Computed values

formula, space group, system, theory, remark, result
scheelite-type hafnium orthosilicate, -, interstitial H, r2SCAN, -, binding energy of one added H atom -3.54 eV; volume that one added H atom takes up 2.6 Å³; change of the cell's net moment with one H atom added 1 μB
ZrGa₃, I4/mmm, interstitial H, r2SCAN, -, binding energy of one added H atom -0.72 eV; volume that one added H atom takes up 4.5 Å³; change of the cell's net moment with one H atom added 0.00 μB
KLa₃B₂₄, Im-3m, interstitial H, r2SCAN, -, binding energy of one added H atom -1.45 eV; volume that one added H atom takes up 3.5 Å³; change of the cell's net moment with one H atom added 0.00 μB
half-Heusler TiCoSb, F-43m, interstitial H, r²SCAN+rVV10, -, binding energy of one added H atom -1.27 eV; volume that one added H atom takes up 3.4 Å³; change of the cell's net moment with one H atom added 0.77 μB
Pt₄Ga₃Ge₅, P-43m, interstitial H, r2SCAN, sensitive to the k-mesh, binding energy of one added H atom -1.00 eV
Zr2ZnGa5, I-4m2, interstitial H, r2SCAN, -, binding energy of one added H atom -0.38 eV; volume that one added H atom takes up 2.6 Å³; change of the cell's net moment with one H atom added 0.00 μB
W₂₆C₂₇, P-6m2, interstitial H, r2SCAN, -, binding energy of one added H atom 0.36 eV; volume that one added H atom takes up 1.3 Å³; change of the cell's net moment with one H atom added 0.00 μB
PdSn₂, Fm-3m, interstitial H, r2SCAN, -, binding energy of one added H atom -1.03 eV; volume that one added H atom takes up 7.3 Å³; change of the cell's net moment with one H atom added 0.00 μB
HfMoB₄, Immm, interstitial H, r2SCAN, -, binding energy of one added H atom -2.14 eV; volume that one added H atom takes up 3.0 Å³; change of the cell's net moment with one H atom added 0.00 μB
Ni₂Pd₄Pt₃, I4mm, interstitial H, r2SCAN, -, binding energy of one added H atom 0.09 eV; volume that one added H atom takes up 3.6 Å³; change of the cell's net moment with one H atom added -0.67 μB; net moment lost on adding one H atom 0.67 μB
hexagonal ReB2, P63/mmc, interstitial H, r2SCAN, -, binding energy of one added H atom -1.09 eV; volume that one added H atom takes up 2.6 Å³; change of the cell's net moment with one H atom added 0.00 μB
Pr₆Y₁₇Mg₄Pt₇, P6₃mc, interstitial H, PBEsol, 4f moments left out, binding energy of one added H atom 0.91 eV; volume that one added H atom takes up 4.4 Å³; change of the cell's net moment with one H atom added 0.00 μB
CsIr₂Al₉, P6/mmm, interstitial H, BEEF-vdW, -, binding energy of one added H atom 0.38 eV; volume that one added H atom takes up 3.4 Å³; change of the cell's net moment with one H atom added 0.00 μB
TbSbTe, P4/nmm, interstitial H, r²SCAN+rVV10, "in a cell of 12 atoms, sensitive to the k-mesh", binding energy of one added H atom -0.85 eV
CsCl-type NiGa, -, interstitial H, r2SCAN, in a cell of 8 atoms, binding energy of one added H atom -1.10 eV; volume that one added H atom takes up 4.1 Å³
InGaN2, Pmc21, interstitial H, r2SCAN, may include the filling of a band, binding energy of one added H atom -1.46 eV
MgNi₂O₃, Fm-3m, interstitial H, r2SCAN, -, binding energy of one added H atom -2.10 eV; volume that one added H atom takes up 5.1 Å³; change of the cell's net moment with one H atom added 1 μB
Ta₅C₄N, P6₃/mmc, interstitial H, r2SCAN, -, binding energy of one added H atom -1.73 eV; volume that one added H atom takes up 2.5 Å³; change of the cell's net moment with one H atom added 0.00 μB
ReRuAlSi₂, I4mm, interstitial H, r2SCAN, -, binding energy of one added H atom -0.90 eV; volume that one added H atom takes up 4.5 Å³; change of the cell's net moment with one H atom added 1.02 μB
ZnInSbTe, Pmn2₁, interstitial H, r²SCAN+rVV10, sensitive to the k-mesh, binding energy of one added H atom -1.70 eV
AlSi₂P, R3m, interstitial H, r²SCAN+rVV10, may include the filling of a band, binding energy of one added H atom -1.24 eV
HfSiAs, P4/nmm, interstitial H, r2SCAN, -, binding energy of one added H atom -0.39 eV; volume that one added H atom takes up 3.2 Å³; change of the cell's net moment with one H atom added 0.00 μB
Mo₂TcGe₃Si₃, Cmme, interstitial H, r2SCAN, -, binding energy of one added H atom -1.36 eV; volume that one added H atom takes up 6.7 Å³
Ni₈Zn₃Si₁₃, R-3, interstitial H, r2SCAN, -, binding energy of one added H atom -0.95 eV; volume that one added H atom takes up 3.3 Å³; change of the cell's net moment with one H atom added 0.00 μB
Ir₂BeSi, P2₁, interstitial H, r2SCAN, -, binding energy of one added H atom -0.75 eV; volume that one added H atom takes up 3.8 Å³; change of the cell's net moment with one H atom added 0.00 μB
Ba6Mg19In4, F-43m, interstitial H, r2SCAN, -, binding energy of one added H atom 0.94 eV; volume that one added H atom takes up -10.8 Å³; change of the cell's net moment with one H atom added -0.93 μB
Mo3Ir3Pt, P63/m, interstitial H, r²SCAN+rVV10, -, binding energy of one added H atom -0.39 eV; volume that one added H atom takes up 2.2 Å³; change of the cell's net moment with one H atom added 0.00 μB
Sc4As3Te, Pm-3m, interstitial H, r²SCAN+rVV10, in a cell of 8 atoms, binding energy of one added H atom -0.80 eV; volume that one added H atom takes up 3.6 Å³
HfTa₂Co₉, R-3m, interstitial H, r2SCAN, -, binding energy of one added H atom 0.20 eV; volume that one added H atom takes up 0.5 Å³; change of the cell's net moment with one H atom added -0.93 μB; net moment lost on adding one H atom 0.93 μB
La3SmNi4, P3m1, interstitial H, r2SCAN, 4f moments left out, binding energy of one added H atom 0.98 eV; volume that one added H atom takes up -0.1 Å³; change of the cell's net moment with one H atom added 0.05 μB
FeNi₁₂OsZn₂, P4/mmm, interstitial H, r2SCAN, -, binding energy of one added H atom -0.09 eV; volume that one added H atom takes up 1.7 Å³; change of the cell's net moment with one H atom added -0.83 μB; net moment lost on adding one H atom 0.83 μB
Ca₄LaPd₁₅, P4/mmm, interstitial H, r2SCAN, -, binding energy of one added H atom 0.56 eV; volume that one added H atom takes up 2.8 Å³; change of the cell's net moment with one H atom added 0.00 μB